Calculated properties

Within PBEsol, BaSr$_{2}$ZrTi$_{2}$O$_{9}$ (space group P-3m1) (remark: doubtful: the cell and its end members may not have kept one structure) is found to have an enthalpy of mixing ΔH$_{mix}$ from the P-3m1 end members Ba$_{3}$ZrTi$_{2}$O$_{9}$ and Sr$_{3}$ZrTi$_{2}$O$_{9}$ of 3.998 meV atom⁻¹.